Within r2SCAN on HSE06 geometries, interstitial H next to Al-site Mg in corundum (Al2O3) (charge -1, spin 1/2, about C3 symmetry, nucleus: Al with 6 O at 1.86 to 1.98 Å, 3.66 Å from the atom with the most spin, mean of 3 alike) (remark: this charge is never the stable one; the isotropic part lacks core polarization) is found to have an isotropic ²⁷Al hyperfine coupling a of 5.75 MHz and an axial ²⁷Al hyperfine coupling b (A∥ = a + 2b) of 0.70 MHz.
Within HSE06 hybrid DFT, Al on the N site in wurtzite AlN (charge +1, spin 3/2, about C3v symmetry, nucleus: Al with 4 N at 1.85 to 1.95 Å and 1 Al at 2.61 Å, 4.58 Å from the atom with the most spin, mean of 3 alike) (remark: the isotropic part lacks core polarization) is found to have an isotropic ²⁷Al hyperfine coupling a of 5.35 MHz and an axial ²⁷Al hyperfine coupling b (A∥ = a + 2b) of 0.71 MHz.